Simulation summary

Pt5Cu7 (P3m1), Ga substituting for Pt (site 2 of 5), 6.67% Ga | r2SCAN | D(E) averaged from about 0.4 eV below to about 0.4 eV above EF 0.457 states/eV per atom
Ta4Al2CN (P-3m1), P_N center, 1 in 4 | WC | D(E) averaged from about 0.4 eV below to about 0.4 eV above EF 0.330 states/eV per atom
Ir2Cu3Al3 (P3m1), neutral V_Al center (9-fold site), 32-atom cell | r2SCAN | D(E) averaged from about 0.4 eV below to about 0.4 eV above EF 0.338 states/eV per atom
rock salt zirconium mononitride, Ta_Zr center, 1 in 27 | MS-PBEl | D(E) averaged from about 0.4 eV below to about 0.4 eV above EF 0.319 states/eV per atom
Ti2MoRu (P4/mmm), neutral Mo-on-Ti antisite, 32-atom cell | HSE06 | D(E) averaged from about 0.4 eV below to about 0.4 eV above EF 0.639 states/eV per atom
Sc2Ir5P2 (P4/mmm), neutral V_Ir center (12-fold site), 36-atom cell | r2SCAN | D(E) averaged from about 0.4 eV below to about 0.4 eV above EF 0.372 states/eV per atom
Au4In5Sn3 (Cm) | r²SCAN+SOC | D(E) averaged from about 0.4 eV below to about 0.4 eV above EF 0.324 states/eV per atom
In2Sb2SeTe5 (Cm), neutral In_i center, 30-atom cell | r2SCAN | D(E) averaged from about 0.4 eV below to about 0.4 eV above EF 0.290 states/eV per atom
Au5Ag4Zn4 (P-1), neutral Au_i center, 26-atom cell | SOGGA11 (remark: doubtful: the cell, or its vacuum, may be too small for this result) | D(E) averaged from about 0.4 eV below to about 0.4 eV above EF 0.258 states/eV per atom
BaLaPt8B2 (P6/mmm), neutral C interstitial, 36-atom cell | HSE06 | D(E) averaged from about 0.4 eV below to about 0.4 eV above EF 0.268 states/eV per atom
Y5Rh2Au (Fmmm) | HSE06 | D(E) averaged from about 0.4 eV below to about 0.4 eV above EF 0.672 states/eV per atom
cubic palladium diselenide, Sb_Pd center, 1 in 8 | r2SCAN | D(E) averaged from about 0.4 eV below to about 0.4 eV above EF 0.531 states/eV per atom
V8CdIr7 (C2/m), far pair | PBEsol | D(E) averaged from about 0.4 eV below to about 0.4 eV above EF 0.931 states/eV per atom
Ir3Rh (C2/m), neutral Ir vacancy (site 3 of 3), 32-atom cell | r²SCAN+SOC | D(E) averaged from about 0.4 eV below to about 0.4 eV above EF 1.022 states/eV per atom
RuCoNi2 (P-6m2), Cu substituting for Ru, 25% Cu | LDA | D(E) averaged from about 0.4 eV below to about 0.4 eV above EF 1.355 states/eV per atom | spin polarization near EF -35.09 % | net μ_spin per cell 11.06 μ_B | maximum local spin moment 1.693 μ_B
La2Ir2Pt2P3 (I-4m2) | HSE12 | D(E) averaged from about 0.4 eV below to about 0.4 eV above EF 0.220 states/eV per atom
Ti5Ge3O (P6_3/mcm), neutral V_Ge center, 36-atom cell | PBEsol (remark: doubtful: the average over energy may be far from the value at the Fermi level itself, and can even change the other way) | D(E) averaged from about 0.4 eV below to about 0.4 eV above EF 0.646 states/eV per atom
Ba2IrCu (R3m), neutral Cu_Ir center, 28-atom cell | HSE12 | D(E) averaged from about 0.4 eV below to about 0.4 eV above EF 0.426 states/eV per atom
9R-barium ruthenium trioxide, Se_O center (site 1 of 2), 1 in 18 | r2SCAN | D(E) averaged from about 0.4 eV below to about 0.4 eV above EF 0.581 states/eV per atom
tantalum metal (Im-3m) | HSE06 | D(E) averaged from about 0.4 eV below to about 0.4 eV above EF 1.082 states/eV per atom
VIrRh2 (P4/mmm) | optB86b-vdW | D(E) averaged from about 0.4 eV below to about 0.4 eV above EF 0.726 states/eV per atom
ZrTiSe3Te (P3m1) | LDA (remark: doubtful) | D(E) averaged from about 0.4 eV below to about 0.4 eV above EF 0.307 states/eV per atom
RhPdNiAl (F-43m) | LDA | D(E) averaged from about 0.4 eV below to about 0.4 eV above EF 1.272 states/eV per atom | spin polarization near EF -25.94 % | maximum local spin moment 0.379 μ_B
PdPtSn4 (P4/mmm) | LDA | D(E) averaged from about 0.4 eV below to about 0.4 eV above EF 0.419 states/eV per atom
Hf4N5 (I4/m), B_N center (4-fold site), 1 in 20 | vdW-DF | D(E) averaged from about 0.4 eV below to about 0.4 eV above EF 0.193 states/eV per atom
La3Ir2 (R-3), Ba_La center (14-fold site), 1 in 18 | TASK | D(E) averaged from about 0.4 eV below to about 0.4 eV above EF 0.681 states/eV per atom
Fe2CoSnN (P4/mmm), neutral Co_Sn center, 30-atom cell | LDA | D(E) averaged from about 0.4 eV below to about 0.4 eV above EF 0.939 states/eV per atom | spin polarization near EF -20.46 % | net μ_spin per cell 24.18 μ_B | maximum local spin moment 1.857 μ_B
Mg2Rh5B2Ge (P4/mbm), Ga substituting for Ge, 1 in 4 | SG4 | D(E) averaged from about 0.4 eV below to about 0.4 eV above EF 0.240 states/eV per atom
Zr2MnPt9 (P4/mmm), neutral C interstitial, 24-atom cell | r2SCAN | D(E) averaged from about 0.4 eV below to about 0.4 eV above EF 0.326 states/eV per atom | spin polarization near EF 4.96 % | net μ_spin per cell 8.82 μ_B | maximum local spin moment 4.369 μ_B
Pt2NiCuAl6 (P3m1) | HSE06 | D(E) averaged from about 0.4 eV below to about 0.4 eV above EF 0.171 states/eV per atom
CuTi2Bi3 (P-4m2) | r²SCAN+rVV10 | D(E) averaged from about 0.4 eV below to about 0.4 eV above EF 0.734 states/eV per atom
Co6AlSi (P4/mmm) | HSE06 (remark: doubtful: the cells may be in different spin or electronic states, so their differences needn't come from the stated change) | D(E) averaged from about 0.4 eV below to about 0.4 eV above EF 0.331 states/eV per atom | spin polarization near EF -25.31 % | maximum local spin moment 2.191 μ_B